Calculated properties

Crystal & Symmetry & System & Functional & Remark & Computed electronic band gap [eV] \\
\hline
ScAsTe(100) surface & P4/nmm & slab thickness = 7.8 Å & GGA-PBEsol & - & 0.00 \\
Fe2Al & I4/mmm & - & HISS & - & 0.00 \\
FePtCu2(100) surface & I-4m2 & slab thickness = 7.4 Å & HSE06 & - & 0.00 \\
Mn2Co4SnPb & P4/mmm & - & WC & - & 0.00 \\
In4Se3S & - & 2D sheet & HISS+SOC & - & 2.70 \\
Y6Al2N(111) surface & Fm-3m & slab thickness = 5.5 Å & r2SCAN+SOC & - & 0.00 \\
In4P3Sb(11-20) surface & R3m & slab thickness = 8.5 Å & HSE06 & - & 1.66 \\
ScTi5Co6 & Immm & (001) surface, 6.3 Å film & GGA-PBEsol & - & 0.00 \\
PdAuSb4 & P4/mmm & - & HSE06 & - & 0.00 \\
Zr3Ga3Al & C2/m & - & HSE06 & - & 0.00 \\
TaNbMoMn(110) surface & P4mm & slab thickness = 8.8 Å & r²SCAN & - & 0.00 \\
Ge2Si3(110) surface & C2/c & 9.4-Å-thick slab passivated with hydrogen & HSE06 & - & 1.97 \\
Ir2InGa(110) surface & P4/mmm & slab thickness = 10.5 Å & HSE06 & - & 0.00 \\
RbK3Na2As2 & P3m1 & - & GGA-PBEsol & - & 0.18 \\
CaY2O2 & I4/mmm & (100) surface, 5.8 Å film & HSE06 & - & 0.00 \\
PtCu2Al(010) surface & C2/m & slab thickness = 6.9 Å & HSE06 & - & 0.00 \\
ScAuCuGa & F-43m & (110) surface, 8.9 Å film & GGA-PBEsol & - & 0.00 \\
Ag3Cu(11-20) surface & P-6m2 & slab thickness = 8.4 Å & LDA & - & 0.00 \\
Sc5GeS5 & - & (100) film, about 11 Å thick (on the ordered crystal's own axes), with In for the outermost Sc & r²SCAN & - & 0.00 \\
IrRhAl2(110) surface & Fm-3m & slab thickness = 6.3 Å & HSE06 & - & 0.00 \\
ZrRhGa & P-62m & - & r²SCAN & - & 0.00 \\
ZrCoGe(001) surface & Pnma & slab thickness = 14.3 Å & SOGGA & - & 0.00 \\
Sc2IrCo & Fm-3m & (110) surface, 8.9 Å film & BEEF-vdW & - & 0.00 \\
CdI2-type VBr2 & P-3m1 & sheet, 2 layers & LDA (VWN) & not the ground state & 0.77 \\